Simulation summary

crystal  system  functional  DFT-PBEsol W_adh for the interface with Li(001) [J/m²]
wurtzite lithium fluoride  partner: Li(001)  PBEsol  0.54